r2SCAN gives the gallium-hydrogen pair (Ga_Sn–H_i) in cassiterite (SnO2) (charge 0, Cs symmetry, local vibrational mode: the 2nd highest of 4, a bend or wag of H across its bond to O) a harmonic wavenumber of 1066 cm-1. r2SCAN gives Ti substituting for Al at the Σ9 (221)[1-10] symmetric tilt grain boundary in CsCl-type RuAl (substituting for Al 2.6 Å from the boundary plane, one solute atom per 0.80 nm²) (remark: not checked against measurements) a segregation energy from a substitutional site in bulk RuAl (negative if bound) of 0.24 eV. rev-vdW-DF2 gives the reaction MoH2Cp2* → MoH2(cyclo[CCHCHCHCH])(Cp)* + H* on Mo(110) precovered with 4.6 H per nm² (1.75 nm² cell) (remark: this method missed its lab check on clean surfaces' barriers; an adsorbate's ring lies on the surface, and has nearly left its metal) an activation barrier from the adsorbed reactant of 0.92 eV. G0W0@ωB97X-D3(BJ)//ωB97X-D3(BJ) predicts that gaseous CF2 (name: difluorocarbene) (remark: not checked against measurements) has a binding energy of occupied level 5 (counted from the highest, with levels of like energy grouped) of 20.8 eV, a binding energy of occupied level 6 (counted from the highest, with levels of like energy grouped) of 23.9 eV and a binding energy of occupied level 7 (counted from the highest, with levels of like energy grouped) of 39.3 eV. r²SCAN+rVV10 predicts that the band of the rock of NH2 bonded to Hf (mixed with the antisymmetric Hf-N stretch of NH2 bonded to Hf; the higher in wavenumber of 2 such; one mode per cell) at the reacting site before the step N-H* + N-Hf(NH2)3* → (N)2Hf(NH2)2* + NH3 (earlier: HfCl4 binds at N-H and loses Cl as HCl, then NH3 replaces the grafted group's Cl with NH2, releasing HCl (three times)) on AlN(10-10), with one NH2 on each top Al and one H on each top N (0.9 nm² cell) (remark: not checked against measurements) has an infrared intensity (per cell, field normal to the surface) of 12 km/mol. HSE06 on r²SCAN geometries gives a Ga atom (with a share of the trapped electrons; neighbours O at 1.86 and 1.98 Å; H at 1.63 Å; nearest metal Ga at 2.56 Å; 1.62 Å from the defect) at an O vacancy with one H 2.9 Å away (charge -1; as H on metal; the missing O was bonded to 3 Ga; the metals nearest to the vacant site are Ga at 1.5 Å, Ga at 1.6 Å, Ga at 2.1 Å, Ga at 3.1 Å and Ga at 3.5 Å) in amorphous ternary oxide containing gallium and zinc in a mole ratio of 5 to 1 (remark: such values missed their lab check; a learned potential made the glass; metals trap two of the electrons) a quadrupole coupling C_Q of ⁷¹Ga of 21.7 MHz and a field-gradient asymmetry η of 0.43. PBEsol predicts that layered hexagonal AlN with Zr donors on 6.25% of the cation sublattice and compensating metal-site vacancies on 2.08% of it, flat layers imposed (clamped to the wurtzite phase's (0001) plane at 0% biaxial strain, one quasi-random Al44Zr3N48 cell) (remark: not checked against measurements) has a lattice constant a of 3.158 Å and a lattice constant c of 4.434 Å. RPBE gives diffusion of the pair of substitutional P and a vacancy on Ti sites in bulk C54 TiSi2 (remark: not checked against measurements; the defect's lowest form includes an antisite, and might come apart; a path might leave an antisite behind) a migration barrier of 2.27 eV. HSE06 predicts that O-site F in amorphous In-Ga mixed oxide ([In]:[Ga] = 1:5) (at an O site originally bonded to Ga at 1.82 Å, Ga at 1.85 Å, In at 2.13 Å) (remark: a learned potential made the glass; not checked against measurements; one site in one model) has a Fermi level, counted upwards from the conduction band minimum, at which the ion takes two electrons and parts into a neutral O vacancy and a distant ion (charge +1) of 0.19 eV. optB88-vdW//rev-vdW-DF2 predicts that the reaction CoO(tmeda)* → CoO* + tmeda* on Co(0001) (tmeda: tetramethylethylenediamine) (remark: this method puts whole depositions too far uphill) has a reaction energy (each species adsorbed separately) of 1.02 eV. PBEsol ΔSCF on r²SCAN+rVV10 geometries predicts that a C atom (bonded to 2 H, N and C; one of 4 alike) of intact adsorbed SiH2(NEt2)2 on hydroxylated (-111) surface of monoclinic ZrO2 with 4.5 bridging OH groups per nm² (coverage 0.75 per nm²) (remark: its lab check passed, but had no case like this; a bond of the surface opens) has a core-level C 1s binding energy (from the vacuum level of the adsorbate-free surface, calibrated to one measured line) of 289.95 eV. r2SCAN predicts that S migration by the interstitial mechanism in NiSi in Pnma (at rest S takes a site of Ni and pushes that atom out, at the highest saddle for diffusion within the (100) plane, S next to 4 Si and 3 Ni, host Ni displaced off the lattice sites) has a vibrational energy ħω of S in the fixed host (lowest of three modes) of 37 meV, a vibrational energy ħω of S in the fixed host (middle of three modes) of 43 meV and a vibrational energy ħω of S in the fixed host (highest of three modes) of 50 meV. PBEsol on r²SCAN+rVV10 geometries predicts that a shorted capacitor of wurtzite Al0.67Sc0.33N (0001) between Mo(110) electrodes (8 cation planes thick, ordered alloy with zigzag chains of the rarer cation, bcc Mo strained to fit the film, abrupt single-domain model, with Pt in place of the metal of the electrode's first plane at its top interface, polarized away from the top interface) (remark: not checked against measurements; an electrode reconstructed) has an out-of-plane electric field in the film (negative if it opposes the polarization) of -2.8 MV/cm. DD-r²SCAN gives the phosphorus-hydrogen pair (P_Si–H_i) in low quartz (SiO2) (net spin 1 μB at charge -1 and 0 μB at charge -2, in a metastable form at charge -2) (remark: one charge is never the lowest (negative U); a lower electronic state was found; the pair isn't bound at some charges; such values missed their lab check) a vertical photoionization energy (electron release from charge -2) of 3.90 eV and a vertical emission energy if radiative (hole capture at charge -2) of 6.68 eV. rev-vdW-DF2 predicts that the reaction Ru(CH2CHCHCH2)(PhEt)* → Ru(PhEt)* + CH2CHCHCH2* on Ru(0001) precovered with 7.5 NH per nm² (1.59 nm² cell, PhEt: ethylbenzene) (remark: this method missed its lab check on clean surfaces' barriers; an adsorbate's ring lies on the surface, and has nearly left its metal; the layer has a lower arrangement that the search missed; the barrier may be far too high, as the path may not begin at the reactant's lowest pose; a lower path may have been missed; only an estimate, as no saddle converged) has an activation barrier from the adsorbed reactant of 1.86 eV. PBEsol predicts that a (001)-oriented BaTiO3/BaSnO3 perovskite superlattice (2 and 2 cation planes in turn, stress-free, space group Amm2, pseudocubic axes a ≤ b) (remark: not checked against measurements; its symmetry isn't settled) has a lattice constant a of 4.088 Å, a lattice constant b of 4.088 Å, a lattice constant c of 4.020 Å, a volume per formula unit of 67.18 Å³, a mean bond angle at the anions that join octahedra of 175.1 degrees and a largest deviation of a cell angle from 90° of 0.2 degrees. ωB97M-V/SMD//B3LYP-D4 gives the aqueous cleavage of the Si-P bond of Si(OH)3-PH2 (a cluster model of phosphorus-doped silicon) by HF (3 further explicit waters, etchant at 1 mol/L, associative path) (remark: this method missed its lab check) an electronic energy of the reactant complex relative to the separated reactants of -35.0 kJ/mol, an electronic energy of the first transition state relative to the separated reactants (Si-F forms and 2 H transfers) of -3.9 kJ/mol, an electronic energy of the intermediate relative to the separated reactants (adduct) of -34.9 kJ/mol, an electronic energy of the second transition state relative to the separated reactants (Si-P breaks and H transfer) of -3.9 kJ/mol and an electronic energy of the product complex relative to the separated reactants of -133.8 kJ/mol. transition-state theory on HSE06-D3(BJ)//r²SCAN+rVV10 predicts that the reaction SnH2* → SnH* + H* (decomposition of an adsorbed fragment; the group's H moves to a surface Si atom that is two bonds from its site) bridging the two atoms of one dimer (Si and Si) on otherwise clean 2×1 surface of fully strained Si0.5Ge0.5(001) on Si, in-plane strain −2.0% (2.36 nm² cell) (remark: r2SCAN+rVV10 missed its lab check on barriers; may be too high, as neighbouring dimers tilt alike at a saddle; may include a dimer's change of tilt; one random arrangement of the alloy) has a log10 of the rate constant of crossing the barrier in s⁻¹ (400 °C) of 9.0, a log10 of the rate constant of crossing the barrier in s⁻¹ (600 °C) of 9.9, a log10 of the rate constant of crossing the barrier in s⁻¹ (800 °C) of 10.4 and a log10 of the rate constant of crossing the barrier in s⁻¹ (1000 °C) of 10.8. r²SCAN+rVV10 gives polar orthorhombic (Pca21) Hf0.75Zr0.25O2 with Ca on 3.12% of the cation sites and compensating vacancies on 1.56% of the O sites (stress-free, one quasi-random Hf23Zr8CaO63 cell) (remark: not checked against measurements) a Hill bulk modulus of 219 GPa and a Hill shear modulus of 110 GPa. rev-vdW-DF2//r²SCAN+rVV10 gives the reaction Al* + 3 F* + 2 iPrOH(g) → Al vacancy + AlF(OiPr)2(g) + 2 HF(g) at a top Al atom (originally bonded to 3 F and 3 O) on fluorinated α-Al2O3(0001) with 10.2 F/nm² (in a rebuilt form of the surface, 1.37 nm² cell) (remark: r2SCAN+rVV10 missed its lab check on which materials etch; the surface has many rebuilt forms, and lower ones may exist) an overall reaction energy per atom removed of 5.00 eV. ωB97X-D3(BJ) gives the reactant complex of the gas-phase ligand exchange IrF6 + Al(N(CH3)2)3 → Ir(N(CH3)2)F5 + Al(N(CH3)2)2F (quartet) (remark: spin-contaminated) a Al-F distance (bond that the reaction forms) of 1.85 Å and a Al-F Mayer bond order (bond that the reaction forms) of 0.62. DD-RSH-CAM gives a barium atom occupying a hafnium lattice site (BaHf) in monoclinic HfO2 in P21/c, No. 14 a transition level above valence band (+3/+2) of 1.37 eV, a transition level below conduction band (+3/+2) of 5.47 eV, a transition level above valence band (+2/0) of 1.65 eV and a transition level below conduction band (+2/0) of 5.19 eV. PBEsol on r²SCAN+rVV10 geometries predicts that rutile TiO2 with 1 Pb_Ti and 2 H_i per 16-f.u. cell (lowest arrangement found, stress-free, space group P1, the ideal rutile cell's axes a ≤ b) (remark: not checked against measurements; the rutile cell can't hold a distortion that may lower it) has a mean Born effective charge of Ti along a of 5.87 e, a mean Born effective charge of Ti along b of 5.98 e, a mean Born effective charge of Ti along c of 6.99 e, a mean Born effective charge of Pb along a of 3.30 e, a mean Born effective charge of Pb along b of 3.50 e and a mean Born effective charge of Pb along c of 4.47 e. r²SCAN+rVV10//rev-vdW-DF2 predicts that the splitting of cyclo[CH2CH2CH2CHCH2CH2CHCH] into cycloocta-1,5-diene and atomic hydrogen on rhodium (100) (all species adsorbed) (cod: 1,5-cyclooctadiene) (remark: the same calculation in rev-vdW-DF2 missed its lab check) has an activation barrier from the adsorbed reactant of 0.45 eV. r²SCAN+rVV10 + harmonic transition-state theory gives a regular O site near the amorphous Al2O3/SnO(001) interface (3.8 Å into the amorphous Al2O3 from interface 2, total charge +1, reaction: O-H → H on another O, sought towards the channel's middle) (remark: one path at one site in one model; only H's modes are counted; no tunnelling; not checked against measurements) a kinetic isotope effect on the forward rate, hydrogen over deuterium (at 125 °C) of 3.1, a kinetic isotope effect on the forward rate, hydrogen over deuterium (at 400 °C) of 2.1, a kinetic isotope effect on the reverse rate, hydrogen over deuterium (at 125 °C) of 3.3 and a kinetic isotope effect on the reverse rate, hydrogen over deuterium (at 400 °C) of 2.3. LC-ωPBE-D3(BJ)/SMD//B3LYP-D4 predicts that Hf–O rupture in Hf(OH)3–OZr(OH)3 by H3O⁺-accompanied HF in aqueous medium (cluster model, doped or mixed HfO2) (3 further explicit waters, etchant at 1 mol/L, its parts already together, a path on which the metal first binds the new group) (remark: this method missed its lab check; includes the metal's uptake of water; the metal may hold too few waters; forms with a further bridge, which can be much lower, were left out) has a Gibbs energy of the reactant complex relative to the separated reactants (25 °C) of -154.9 kJ/mol, a Gibbs energy of the second transition state relative to the separated reactants (2 H transfers, 25 °C) of -144.8 kJ/mol and a Gibbs energy of the third transition state relative to the separated reactants (Hf-O breaks, 25 °C) of -131.6 kJ/mol. r2SCAN predicts that the hafnium-oxygen pair (HfSi–ON) in β-Si3N4 in P63/m, No. 176 (charge +1, on the N site with 3 Si at 1.73 Å) has a Bader charge of Si (one atom 2.3 Å from the defect's centre) of 3.10 e, a Bader charge of Si (one atom 2.4 Å from the defect's centre) of 3.11 e, a Bader charge of N (one atom 2.4 Å from the defect's centre) of -2.10 e, a Bader charge of N (one atom 2.5 Å from the defect's centre) of -2.30 e, a Bader charge of N (mean over 2 atoms 2.6 Å from the defect's centre) of -2.09 e and a Bader charge of N (mean over 2 atoms 2.9 Å from the defect's centre) of -2.31 e. TASK on r²SCAN geometries gives cubic SiC (3C, F-43m) doped with 7.6×10²⁰ cm⁻³ V (1.56% of the Si sites) (periodic array of neutral dopants, at the undoped r2SCAN lattice, site symmetry -42m, no spin-orbit coupling) (remark: not checked against measurements; another form is close in energy, and other methods may prefer it) a mean energy of the majority-spin V d level in the conduction band (above the valence band edge) of 3.18 eV, a bottom of the majority-spin V d level in the conduction band (above the valence band edge) of 2.71 eV, a top of the majority-spin V d level in the conduction band (above the valence band edge) of 3.87 eV, a filling of the majority-spin V d level in the conduction band of 0.0 % and a share on V of the majority-spin V d level in the conduction band of 44 %. r2SCAN predicts that cleavage along a (111) plane doped with Ru at Cu sites in Cu in Fm-3m, No. 225 (18.09 Ru per nm² or 1 per primitive cell of the plane, neutral cell, cut between atomic planes 2.06 Å apart) has a traction (at a rigid opening of 0.25 Å) of 23.1 GPa, a traction (at a rigid opening of 0.45 Å) of 27.5 GPa, a traction (at a rigid opening of 0.65 Å) of 26.1 GPa, a traction (at a rigid opening of 0.9 Å) of 21.3 GPa, a traction (at a rigid opening of 1.4 Å) of 11.9 GPa and a traction (at a rigid opening of 2.2 Å) of 4.25 GPa. r2SCAN gives the sulfur-tellurium pair (SSi–TeSi) in diamond cubic Si (in its lowest form at each charge) a lowest principal value of the elastic dipole (positive if it expands the crystal) (charge +2, Fermi level at the valence band top) of 3.5 eV, a middle principal value of the elastic dipole (positive if it expands the crystal) (charge +2, Fermi level at the valence band top) of 3.5 eV and a highest principal value of the elastic dipole (positive if it expands the crystal) (charge +2, Fermi level at the valence band top) of 17.9 eV. LAK on r²SCAN geometries predicts that an In atom (bonded to 6 O; 3.62 Å from the defect) at interstitial H (charge -1; as a hydroxyl; nearest metals In at 2.3 Å, In at 2.5 Å, Zn at 2.5 Å, Zn at 2.6 Å and Zn at 2.7 Å) in a-InGaZnO (In:Ga:Zn = 2:1:3) (remark: such values missed their lab check, which had only other elements; a learned potential made the glass; metals trap two of the electrons, and in HSE06 such forms are almost never as stable as charge +1) has a quadrupole coupling C_Q of ¹¹⁵In of 176 MHz. r2SCAN gives the Ga vacancy at the P-core 30° Shockley partial in GaP in F-43m, No. 216 (Burgers vector 1/6⟨112⟩, line along ⟨110⟩, glide plane (111), core structure: glide set, with its core atoms paired along the line, one defect per 15.4 Å of line) (remark: this method missed its lab check in Si; includes the potential of a charged line, which depends on the cell; a neighbour fills the vacancy at the core or in the bulk) a binding energy to the dislocation (positive if they attract, Fermi level 0.29 eV above the valence band) of 1.27 eV and a binding energy to the dislocation (positive if they attract, Fermi level 1 eV above the valence band) of 1.27 eV.